Computed values

formula; space group; system; functional; density of states within about 0.2 eV of the Fermi energy [states/eV per atom]; E_strain [meV per atom]; avg. in-plane stress (+ = tension) [GPa]
Cr4Ru; I4/m; +2% biaxial strain parallel to (001), zero out-of-plane strain; MS-PBEl; 1.130; 18.82; 12.13